| formula | space group | case | functional | remark | result |
|---|---|---|---|---|---|
| Sr2Ag2Bi2Se3S3 | Pm | - | M05 | - | calculated direct gap E$_g$,dir 2.950 eV |
| tetragonal Co$_3$FeMnNi$_3$ | P4mm | ε$_{biax}$ = +3.6% in the (001) plane, all other strains zero | DFT (PBEsol) | - | mean density of states in a window of roughly ±0.2 eV centred on E$_F$ 1.111 states/eV per atom; spin polarisation near the Fermi level -21.66 %; largest atomic spin magnetic moment 2.952 μB; average in-plane stress (σ$_{xx}$ + σ$_{yy}$)/2 (tensile > 0) 12.93 GPa |
| rhombohedral La$_4$O$_{12}$Ti$_3$ | R$\bar{3}$ | - | hybrid DFT (HSE06) | - | E$_{form}$ -3.55 eV atom⁻¹ |
| rhombohedral BiLaO$_6$Zn$_2$ | R$\bar{3}$ | +3.6% shear deformation between [11$\bar{2}$0] and [1$\bar{1}$00] | DFT (PBEsol) | doubtful | direction-averaged hole mass m$_h$ (harmonic mean) 1.474 m_0 |